First-principles data

Q: What does LAK ΔSCF on r2SCAN geometries give for a Ga atom (with a share of the trapped electrons; neighbours O at 1.85, 1.92 and 2.00 Å; nearest metal Ga at 2.46 Å; 3.93 Å from the defect) at interstitial H (charge -1; as a hydroxyl; nearest metals In at 2.5 Å, In at 2.5 Å, Ga at 2.5 Å, Ga at 2.6 Å and In at 2.6 Å) in amorphous In-Ga oxide (In:Ga = 1:2) (remark: not checked against measurements; a learned potential made the glass; metals trap two of the electrons, and in HSE06 such forms are almost never as stable as charge +1; without the cell's charged background, about 0.2 eV higher per unit of positive charge)?
A: The core-level Ga 2p binding-energy shift (relative to its element's mean in the defect-free film) is -0.60 eV.

Task: estimate the r2SCAN+rVV10 result for the band of the antisymmetric Al-F stretch of F bonded to two Al (one mode per cell) on F-covered amorphous Al2O3 (7.2 F nm⁻²) (1.1 nm² surface cell) (remark: such values missed their lab check in r2SCAN+rVV10; one small patch, and a learned potential made the glass; less sure, as it couples to atoms that were held).
Answer: harmonic wavenumber 579 cm-1

Q: What does r2SCAN with a full core hole give for an O atom (neighbours Ga at 1.87 Å (which has 4 O), In at 2.08 Å (5 O), In at 2.19 Å (6 O); 3.76 Å from the defect) at an O vacancy (charge 0; the missing O was bonded to 2 In, 1 Ga and 1 Zn; nearest metals Zn at 1.5 Å, Ga at 1.6 Å, In at 2.7 Å, In at 2.7 Å and Zn at 3.2 Å) in amorphous In-Ga-Zn oxide (In:Ga:Zn = 2:1:2) (remark: such values missed their lab check; a learned potential made the glass)?
A: The shift of the onset of the O K-edge absorption (relative to the same atom without the defect) is -0.34 eV and the shift of the centroid of the O K-edge absorption (relative to the same atom without the defect) is 0.11 eV.

Task: estimate the BEEF-vdW on rev-vdW-DF2 geometries result for an ordered monolayer of the phosphonic acid C6H6F9O3P (R-PO(OH)2 → RPO3H* + ½ H2, R = 1H,1H,2H,2H-perfluorohexyl) on clean (110) facet of RuAl (surface density 2.28 molecules per nm², 2 in each cell) (remark: not checked against measurements; r2SCAN+rVV10's magnetism here may be an artefact).
Answer: reaction energy per molecule (from the uncoated surface and the gas, negative if favourable) -1.92 eV and work function of the uncoated surface 4.92 eV

Task: estimate the HSE06 result for the Y(Hf)-N(O) associate in HfZrO4 in No. 7 (polar orthorhombic phase, Hf and Zr in alternate (001) planes, charge +3, spin 1/2, on the O site with 2 Hf and 1 Zr at a mean 2.11 Å, about C1 symmetry, nucleus: O with 2 Zr at 2.02 to 2.20 Å and 1 Hf at 2.13 Å, 3.25 Å from the atom with the most spin).
Answer: isotropic ¹⁷O hyperfine coupling a -2.86 MHz, axial ¹⁷O hyperfine coupling b (A∥ = a + 2b) -1.57 MHz, quadrupole coupling eQVzz/h of ¹⁷O 1.58 MHz, field-gradient asymmetry η 0.37, net spin on the atom (in its Voronoi cell) 0.007 electrons and net p spin on the atom (in its PAW sphere) 0.007 electrons

Q: What does PBEsol ΔSCF on r2SCAN geometries give for the N(O)-La(Zr) associate in monoclinic ZrO2 (charge 0, on the O site with 4 Zr at 2.15 to 2.27 Å, atom: O with 2 Zr at 1.99 to 2.10 Å and 1 La at 2.29 Å, 2.3 Å from the defect) (remark: such values missed their lab check)?
A: The core-level O 1s binding-energy shift (relative to the same site in the perfect crystal) is -0.38 eV and the core-level O 1s binding-energy shift (relative to the mean over O's sites in the perfect crystal) is -0.61 eV.

Task: estimate the HSE06-D3(BJ)//r2SCAN+rVV10 result for the reaction AsH3(g) → AsH2* + H* (dissociative adsorption; AsH2 goes to the As atom and H to the Si atom) at the two atoms of one dimer (bare Si and bare As) on 2×1 reconstruction of the clean Si(001) surface (2.36 nm² supercell) (remark: not checked against measurements; its electronic state is in doubt).
Answer: reaction energy (from the separated reactants to the product) -1.48 eV

Q: What does DD-r2SCAN give for Sb on Si's site next to Zn on Si's site in diamond cubic Si in Fd-3m (in its lowest form at each charge)?
A: The transition level above valence band (0/-1) is 0.30 eV, the pressure coefficient of the transition level's height above the valence band (0/-1) is -4 meV/GPa and the pressure coefficient of the transition level's depth below the conduction band (0/-1) is -13 meV/GPa.

Task: estimate the HSE06 on r2SCAN geometries result for a Zn atom (bonded to 4 O at 1.95 to 2.03 Å) (the lower in coupling of 2 such) in amorphous indium zinc oxide with an atomic In:Zn ratio of 1:5 (quenched structure 4, no defects) (remark: such values missed their lab check; a learned potential made the glass).
Answer: quadrupole coupling C_Q of ⁶⁷Zn -10.6 MHz

Task: estimate the HSE06 ΔSCF result for an added P atom (bonded to 1 O at 1.65 Å and 2 Si at 2.33 Å; 0.3 Å into the Si from the Si/SiO2 interface at the channel's lower face) at a Si dangling bond (backed by two Si and one O) with P in place of the Si (charge 0; 0.3 Å into the Si from the Si/SiO2 interface at the channel's lower face) in a stack of La-doped HfO2/SiO2 on Si(001) (remark: atoms' shifts narrowly missed their lab check; one small model of the interface).
Answer: core-level P 2p3/2 binding energy (from the valence band maximum of Si, calibrated to one measured line) 129.63 eV

Q: What does r2SCAN give for an In atom (bonded to 5 O and 1 H; to 5 O without the defect; 2.02 Å from the defect) at an O vacancy with one H 2.4 Å away (charge -1; as H on metal; the missing O was bonded to 1 In, 1 Ga and 2 Zn; the metals nearest to the vacant site are In at 1.7 Å, In at 1.9 Å, Ga at 2.5 Å, In at 2.5 Å and In at 3.4 Å) in amorphous In-Ga-Zn-O (In:Ga:Zn = 3:2:1) (remark: such values missed their lab check, which had only other elements; a learned potential made the glass; it may ionize in a larger cell; metals trap two of the electrons, and in HSE06 such forms are almost never as stable as charge +1; the sign means little, as η is near 1)?
A: The quadrupole coupling C_Q of ¹¹⁵In is 217 MHz and the field-gradient asymmetry η is 0.91.

Q: What does r2SCAN ΔSCF on HSE06 geometries give for an added Hf atom (bonded to 6 O at 2.02 to 2.17 Å; 2.0 Å into the amorphous InGaZn4O7 from the interface) at Hf on Zn's site with added H (charge +3; 3.5 Å into the amorphous InGaZn4O7 from the interface) in a stack of amorphous HfO2 on amorphous InGaZn4O7 (remark: atoms' shifts narrowly missed their lab check; one small model of the interface; includes a wider rearrangement of the stack; the frozen core made Hf's shifts 21% too large in test molecules; includes this model's interface dipole)?
A: The core-level Hf 4f binding-energy shift (relative to the mean line inside the amorphous HfO2 without the defect) is 0.26 eV.

Q: What does r2SCAN give for C_i near SiO2 on polar-face 4H-SiC (model 3) (0.9 Å into the amorphous SiO2 from interface 1, the Si face, (0001), of 4H-SiC against SiO2, bonded to 1 C + 1 H at charge +2, bonded to 1 C + 1 H + 1 Si at charge -2, Fermi level at the VBM of 4H-SiC, against graphite) (remark: one site in one model; the defect moves or rebonds away from this site; not checked against measurements)?
A: The formation energy (charge +2) is 0.60 eV, the formation energy (charge +1) is 0.59 eV, the formation energy (charge 0) is 1.15 eV, the formation energy (charge -1) is 4.08 eV and the formation energy (charge -2) is 7.38 eV.

Task: estimate the optB88-vdW//rev-vdW-DF2 result for SiH3SiH2 on C6H6-covered C54 TiSi2(111) (Si-terminated, initially 1.7 C6H6/nm²) (supercell area of 1.82 nm²) (remark: the same calculation in rev-vdW-DF2 missed its lab check on clean surfaces).
Answer: formation energy (against SiH4(g) and H2(g)) -0.60 eV

Q: What does ωB97M-V//ωB97X-D3(BJ) give for the gas-phase dissociation TiPh(OMe)3⁺ → Ti(OMe)3 + Ph⁺ (remark: not checked against measurements)?
A: The dissociation energy at 0 K is 2.91 eV.

Task: estimate the PBEsol ΔSCF on r2SCAN+rVV10 geometries result for an In atom (in C2H6In; bonded to 2 C, and to Ge of the surface) of reacted InMe3 (split into C2H6In (on Ge) and CH3 (on Ge)) on Ge(100)-(2×1), with one H on each dimer atom (coverage 0.78 per nm²) (remark: not checked against measurements; other products may be lower).
Answer: core-level In 3d5/2 binding-energy shift (relative to In bonded to 3 C in gaseous InMe3) -1.29 eV